DFT results

(100)-oriented Pt₂PdNi₆ surface (P4₂/mnm, #136), 15.3 Å thin film by DFT-PBEsol → surface energy 2.6 J/m2
Ni3Si4 (C2/m), (001) surface, 17.9 Å film by DFT (LDA) (remark: doubtful: it includes the strain energy of another functional's geometry) → surface energy 1.8 J/m2
(11-20)-oriented IrRh₂CoAl₄ surface (R-3m, #166), 4.2 Å thin film by DFT-HSE06 (remark: doubtful: it includes the strain energy of another functional's geometry) → surface energy 2.0 J/m2
WRh3 (Pmmn), (100) surface, 6.5 Å film by DFT-HSE06 (remark: doubtful: it includes the strain energy of another functional's geometry) → surface energy 2.8 J/m2
(110)-oriented IrNi₃ surface (P4/mmm, #123), 7.3 Å thin film by DFT-HSE06 (remark: doubtful: it includes the strain energy of another functional's geometry) → surface energy 1.8 J/m2
(100)-oriented IrIn₃ surface (Pnma, #62), 11.2 Å thin film by r2SCAN+D3(BJ)-ATM → surface energy 1.3 J/m2
(100)-oriented CaPtCuGa₂ surface (P4/nmm, #129), 8.5 Å thin film by DFT-PBEsol → surface energy 1.1 J/m2
Mg2HgZnS4 (P3m1), (11-20) surface, 9.9 Å film by DFT-r2SCAN → surface energy 0.5 J/m2
(11-20)-oriented CaCuZnAl surface (R3m, #160), 8.5 Å thin film by BLYP (remark: doubtful: it includes the strain energy of another functional's geometry) → surface energy 0.6 J/m2
Ca2Mg5Y (I4/mmm), (100) surface, 13.3 Å film by r2SCAN+D3(BJ)-ATM → surface energy 0.8 J/m2
Sn2BiSbSe5 (Cm), (010) surface, 5.8 Å film by DFT-r2SCAN → surface energy 0.1 J/m2
CaCuSb (P63/mmc), (11-20) surface, 6.6 Å film by DFT-HSE06 (remark: doubtful: it includes the strain energy of another functional's geometry) → surface energy 0.9 J/m2
(110)-oriented Rh₃Cu₇ surface (C2/m, #12), 7.0 Å thin film by PET-MAD-S 1.6 (machine-learned potential) → surface energy 2.1 J/m2
(001)-oriented HfCrP surface (Pnma, #62), 11.2 Å thin film by PET-OMat-S (machine-learned potential) → surface energy 2.1 J/m2
LaIr2Ga2 (P4/nmm), (100) surface, 6.4 Å film by DFT-r2SCAN → surface energy 1.5 J/m2
(010)-oriented Rb₂Au₂SeTe surface (Amm2, #38), 14.0 Å thin film by SG4 (remark: doubtful: it includes the strain energy of another functional's geometry) → surface energy 0.1 J/m2